Computed values

| compound | space group | case | theory | remark | result |
|---|---|---|---|---|---|
| Pb3O(OH)2I2(001) | C2/m | I-terminated, with Pb beneath, from the bulk band edges | HSE06 | - | ionization potential 6.26 eV |
| Sr9Cu2Zn4O14 | C2/m | lithium substituting for zinc, 4i, frac. coords. 0.39 0 0.8, growth conditions minimizing the defect's E_form | r²SCAN with HSE06 band edges | further charges may be stable | formation energy with Fermi level in mid gap 0.23 eV |
| cubic CaF2 | - | calcium self-interstitial | r²SCAN with HSE06 band edges | - | unpaired electrons (charge +2) 0.00; unpaired electrons (charge +1) 1; unpaired electrons (charge 0) 2 |
| SrCaSe2 | P4/nmm | interstitial Ca, in the growth that favours it most | r²SCAN+rVV10 with HSE06 band edges | further charges may be stable | formation energy with Fermi level in mid gap 1.09 eV |
| CuPt-ordered GaAs0.5P0.5 | - | phosphorus self-interstitial, growth conditions most conducive to defect formation | r²SCAN with HSE06 band edges | - | formation energy with Fermi level at valence band top (charge +1) 3.04 eV; formation energy with Fermi level at valence band top (charge 0) 3.70 eV; formation energy with Fermi level at valence band top (charge -1) 4.72 eV |
| pyrochlore Y2Ru2O7 | - | - | r2SCAN | - | energy of formation -2.46 eV per atom |
| β-Si3N4 | - | zirconium substituting for silicon | HSE06 | shallow levels aren't counted | highest stable charge 0 e |
| Cu3AsS4 | Pmn21 | (010) surface, ending in Cu2S2 over CuAsS2 | r2SCAN | - | outer atoms move out from slab middle (Cu) -0.56 Å; outer atoms move out from slab middle (S) 0.04 Å |
| ScCrC2 | P63/mmc | neutral vacancy on the carbon sublattice, C-rich regime | r2SCAN | - | defect formation energy 0.97 eV |
| huntite-type NdGa3(BO3)4 | - | vacancy on the neodymium sublattice | r²SCAN with HSE06 band edges | further charges may be stable | zero phonon line (electron capture at charge -2) 4.50 eV; relaxation energy (electron capture at charge -2) 1.36 eV; mean phonon energy (electron capture at charge -2) 95 meV; lower bound on the Huang Rhys factor (electron capture at charge -2) 14.4; classical barrier to nonradiative capture (electron capture at charge -2) 1.81 eV; emission peak if radiative (electron capture at charge -2) 3.14 eV |
| bulk Janus 2H-MoSeS | - | vacancy on the selenium sublattice | DD-RSH-CAM | - | transition level above valence band (0/-1) 0.78 eV; transition level below conduction band (0/-1) 0.55 eV |
| ordered Hf0.5Zr0.5O2 | Pc | pair made of fluorine substituting for oxygen and the oxygen self-interstitial, alloy in an ordered configuration | HSE06 | the host may rearrange around F_O–O_i(-3) | net spin moment (charge -3) 0 μB |